Calculated properties

Task: estimate the r2SCAN meta-GGA result for an O atom (bonded to 2 Ga and 1 Zn; 2.65 Å from the defect) at interstitial H (charge +1; as a hydroxyl; nearest metals Ga at 2.4 Å, In at 2.6 Å, Zn at 2.7 Å, Zn at 2.7 Å and Ga at 2.9 Å) in amorphous InGaZnO4 (cooled at 3 K/ps) (remark: such values missed their lab check; a learned potential made the glass).
Answer: ¹⁷O quadrupolar coupling constant C_Q 4.86 MHz and asymmetry parameter η of the electric field gradient tensor 0.28